Calculated properties

SrCu$_2$Ga in R$\bar{3}$m, No. 166, wavelength: 497, thickness: 10 by r2SCAN → reflectivity difference ΔR between polarisations at λ = 497 nm 28 points